DFT results

According to r²SCAN molecular dynamics, the recoil ejection of Br from the surface of clean Cu(110) + 1.4 Br/nm² (3.864 eV primary knock-on atom Br in the topmost position, 2 Br–Cu bonds to the slab, directed along the normal toward vacuum, 0.72 nm² cell, 0 K, one simulation) has a restoring force on the bromine atom at t = 17.26 fs of 1.77 eV/Å, a restoring force on the bromine atom at t = 37.84 fs of 1.68 eV/Å, a restoring force on the bromine atom at t = 62.62 fs of 1.25 eV/Å, a restoring force on the bromine atom at t = 87.49 fs of 0.77 eV/Å and a restoring force on the bromine atom at t = 122.26 fs of 0.44 eV/Å.